According to r2SCAN, a P interstitial (P_i) in TiSi2 (space group Fddd) (lowest-energy site, P kicks out Si and occupies its site, P coordinated by 5 Ti and 9 Si, host Si displaced off-lattice) has a P vibrational energy ħω (lowest of three modes, frozen host lattice) of 29 meV, a P LVM energy (middle of 3 modes, fixed host) of 30 meV and a ħω_max of the three P modes (fixed host) of 39 meV.
According to r2SCAN, interstitial P (P_i) diffusion in VSi2 (space group P6222) (P kick-out mechanism on the Si sublattice, rate-limiting saddle for three-dimensional diffusion, 5 Si and 5 V around P, host Si relaxed off-site) has a P vibrational energy ħω (lowest of three modes, frozen host lattice) of 27 meV, a P LVM energy (middle of 3 modes, fixed host) of 39 meV and a ħω_max of the three P modes (fixed host) of 48 meV.
According to r2SCAN, P migration by the interstitial mechanism in IrO2 (space group P42/mnm) (at the highest saddle for diffusion along [001], P next to 4 O and 4 Ir) has a P vibrational energy ħω (lowest of three modes, frozen host lattice) of 26 meV, a P LVM energy (middle of 3 modes, fixed host) of 26 meV and a ħω_max of the three P modes (fixed host) of 26 meV.
At the r2SCAN level, P bound to the Ti vacancy in Ti2N (space group P42/mnm) (P environment: 5 Ti + 1 N, off-lattice host N) shows a P vibrational energy ħω (lowest of three modes, frozen host lattice) of 28 meV, a P LVM energy (middle of 3 modes, fixed host) of 43 meV and a ħω_max of the three P modes (fixed host) of 55 meV.